{"formula": "Hg3Zn2S5", "sg": "R3m", "case": "-1% biaxial strain in the (11-20) plane", "xc": "DFT (r2SCAN)", "theoretical smallest direct gap [eV]": 0.371}
{"formula": "tetragonal ZnNi2Hf", "sg": "P4/mmm, No. 123", "xc": "rVV10", "elastic Debye temperature θ_D [K]": 298.5}
{"formula": "hexagonal AgCaAs", "sg": "P-62m, No. 189", "xc": "SevenNet-l3i5 (machine-learned potential)", "B_0 [GPa]": 61}
{"formula": "trigonal Ge2SnS3", "sg": "P-3m1, No. 164", "xc": "TASK", "remark": "doubtful: so small a gap may close between the k-points", "theoretical VBM–CBM gap [eV]": 0.03}